Computed values

1. La2RhPd (space group Amm2): PET-OMat-S (machine-learned potential) (remark: without LO-TO splitting) highest Γ-point phonon frequency 123 cm-1
2. Pt3Cd (space group Cmmm): DFT-LDA computed bandgap energy 0.00 eV
3. VAu3 (space group P4/mmm): mBEEF (remark: not the ground state; doubtful) V/N 15.9 Å³ per atom
4. Zr2Pt2GaAl (space group P-6m2): HSE06 hybrid DFT computed bandgap energy 0.00 eV
5. LiAuSi2 (space group P-6m2): GGA-PBEsol (remark: doubtful) frequency of the lowest Γ-point optical mode (negative values denote imaginary frequencies) 68.38 cm-1
6. Hf2NbSe6 (space group R-3): HSE06+D3(BJ) electronic DOS in a window of about ±0.2 eV centered on the Fermi energy 0.341 states/eV per atom
7. Pt8AgAu (space group P2/m): SevenNet-l3i5 (machine-learned potential) frequency of the lowest Γ-point optical mode (negative values denote imaginary frequencies) 39.61 cm-1
8. KGaGeS4 (space group I-4): DD-RSH-CAM computed bandgap energy 4.85 eV
9. BaPtGa (space group P63/mmc): r2SCAN meta-GGA intraband plasma frequency ωp (isotropic average) 4.450 eV, free-carrier plasma energy in the ab plane 4.947 eV, ħω_p,c 3.235 eV, orientationally averaged ρλ figure of merit 15.17 10⁻¹⁶ Ω m², in-plane ρ0 × λ (⊥ c) 13.43 10⁻¹⁶ Ω m², ρλ along the c-axis 20.45 10⁻¹⁶ Ω m²
10. AlInGa4P2As4 (space group C222): HSEsol average electron effective mass 0.10 m_e
11. Ba2SrCu3O6 (space group C2/m), +0.8% biaxial strain in the (100) plane: HSE06 hybrid DFT electronic DOS in a window of about ±0.4 eV centered on the Fermi energy 0.150 states/eV per atom, ΔE vs. the undeformed cell 1.294 meV/atom, average in-plane stress (σxx + σyy)/2 (tensile > 0) 1.779 GPa
12. Mg2CdHgS2Se2 (space group Pmm2), -1.5% biaxial strain in the (010) plane: GGA-PBEsol V/N 25.1 Å³ per atom
13. SrAg2S2 (space group I4_1/amd), -1% uniaxial strain along [110]: PET-OMat-S (machine-learned potential) ΔE vs. the undeformed cell 0.222 meV/atom, uniaxial stress σ (positive in tension) -0.302 GPa
14. Sc2Pd3In2 (space group R-3m): MACE-MPA-0 (machine-learned potential) (remark: without LO-TO splitting) highest Γ-point phonon frequency 193 cm-1
15. Ag2Pt5Cu (space group I4/mmm): EAM (force field) modulus of rigidity (Hill average) 69.87 GPa, E_Hill 191.3 GPa, elastic stiffness c11 350.9 GPa, elastic stiffness c12 165.2 GPa, elastic stiffness c13 213.7 GPa, elastic stiffness c33 301.6 GPa
16. CuAgSn2N2O2 (space group Pm), on the lattice of CuAgGe2N2O2: r2SCAN meta-GGA (remark: without LO-TO splitting) highest Γ-point phonon frequency 802 cm-1
17. Mg2TiO4 (space group P-3m1): DFT-LDA E_f -3.00 eV/atom [lab value: Mg2TiO4 (Fd-3m): formation enthalpy -3.2046 eV/atom (298 K)]
18. SnSe2O6 (space group P2_1/c), +1.2% biaxial strain in the (100) plane: HSE06 hybrid DFT V/N 15.6 Å³ per atom
19. Cu3Au-type MnNi3, -1.6% biaxial strain in the (001) plane: MACE-MPA-0 (machine-learned potential) ΔE vs. the undeformed cell 5.601 meV/atom, average in-plane stress (σxx + σyy)/2 (tensile > 0) -5.062 GPa
20. MnW2Co3Pt3Ni3 (space group P-1): r2SCAN meta-GGA V/N 12.8 Å³ per atom
21. MgCdSnS3 (space group P3m1), +0.5% biaxial strain in the (11-20) plane: GGA-PBEsol V/N 20.5 Å³ per atom
22. IF5 (space group Cmc21): B3PW91 computed bandgap energy 6.66 eV
23. Pb4MgTeSe4 (space group I4/m), on the lattice of Pb4CdTeSe4: HSE06 hybrid DFT computed lowest direct bandgap 1.589 eV
24. RbNa2AgS2 (space group Pnnm): r2SCAN+D3(BJ) computed bandgap energy 2.60 eV